Calculated properties

Formula & Symmetry & Theory & Remark & Result & measured \\
\hline
tetragonal Os$_2$BaRb$_2$O$_7$ & #139 & DFT-r2SCAN & - & number of electrons in occupied 4p states per Rb atom 5.9; centre of gravity of the occupied Rb 4p states with respect to the top of the valence band -10.54 eV; number of electrons in occupied 5p states per Ba atom 5.9; centre of gravity of the occupied Ba 5p states with respect to the top of the valence band -11.63 eV; number of electrons in occupied 5d states per Os atom 5.4; centre of gravity of the occupied Os 5d states with respect to the top of the valence band -4.61 eV & - \\
ScNb2Co9 & R-3m & DFT-r2SCAN & - & first-neighbor distance r(Co–Co) 2.37 Å; shortest Sc–Co bond length 2.75 Å; shortest Nb–Co bond length 2.76 Å & - \\
tetragonal InZn$_3$Pt$_4$Ca$_2$ & #115 & DFT-r2SCAN & - & average QTAIM atomic volume of Ca 13.8 Å³; average QTAIM atomic volume of Pt 25.9 Å³; average QTAIM atomic volume of Zn 14.1 Å³; average QTAIM atomic volume of In 18.6 Å³ & - \\
Ba5Ga6 & Cmmm & DFT-r2SCAN & - & average QTAIM atomic volume of Ba 33.3 Å³; average QTAIM atomic volume of Ga 34.3 Å³ & - \\
TaMn2Pt9 & P4/mmm & DFT-r2SCAN & - & bulk modulus 242 GPa & - \\
monoclinic MnFe$_7$P$_8$O$_{32}$ & #6 & r2SCAN+U & - & electron mass in a direction 2° away from the perpendicular to the b–c plane 6.4 m_e; m$_e$* along b 22 m_e & - \\
tetragonal InSr$_2$Si$_2$ & #127 & DFT-r2SCAN & - & unscreened intraband plasma energy 3.37 eV; lowest unscreened intraband plasma energy over electric-field directions 2.56 eV; lowest plasmon energy ħω_pl 12.17 eV; solar absorptance of an opaque sample 49 %; fraction of daylight transmitted by a 10-nm-thick film 25 %; bandwidth of hyperbolic dispersion 0.00 eV & - \\
PbNi(SeO3)2 & Pnma & r2SCAN+U & - & electron band mass 1.90 m_e & - \\
V5S8 & C2/m & DFT-r2SCAN & - & electron band mass 7.20 m_e & - \\
rhombohedral SrTlSeBr & #160 & r2SCAN+rVV10 & - & enthalpy of formation -1.65 eV atom⁻¹ & - \\
tetragonal GaMoZr$_2$ & #123 & DFT-r2SCAN & - & ħω_p 4.31 eV; Fermi-surface rms average of v$_F$ 5.07 ×10⁵ m/s; λ × ρ$_0$ 14.1 ×10⁻¹⁶ Ω m²; ħω_p,min 3.66 eV; ħω_p (max) 5.37 eV; figure of merit ρλ along the optimal transport axis 9.32 ×10⁻¹⁶ Ω m² & - \\
orthorhombic Pu$_2$MnCuO$_8$ & #65 & r2SCAN+U & - & magnetic moment 0.67 μB/atom & - \\
monoclinic TaTi$_5$C$_3$ & #12 & DFT-r2SCAN & - & atomic volume 13.3 Å³ per atom & - \\
orthorhombic C$_4$H$_5$NO$_2$S$_2$ & #19 & r2SCAN+SOC & - & SOC-induced valence-band spin splitting 0.00 meV; SOC-induced conduction-band spin splitting 1 meV & - \\
orthorhombic Ag$_4$Ca$_3$Sr & #25 & DFT-r2SCAN & metallic, and in good metals electrons carry most of the heat & K/μ 2.36; longitudinal acoustic velocity 3.43 km s⁻¹; transverse wave speed c$_T$ 1.78 km s⁻¹; mean sound velocity v$_m$ 2.00 km s⁻¹; Debye temperature θ$_D$ 196 K; theoretical minimum κ$_L$ 0.42 W/(m K) & - \\
rock salt manganese selenide & - & DFT-r2SCAN & - & rigidity modulus 40.9 GPa; Young's modulus (Y) 103 GPa; negative ratio of transverse to axial strain 0.26; mass density 5.58 g cm⁻³; modulus of hydrostatic compression 72.4 GPa; elastic anisotropy (universal index) 0.03 & density 5.55 g/cm³ (288 K) \\